Computed values

BaSrTi2O6 (R3m) by PBEsol+U (remark: doubtful: the cell and its end members may not have kept one structure) => mixing energy relative to BaTiO₃ and SrTiO₃ in the R3m structure 6.394 meV per atom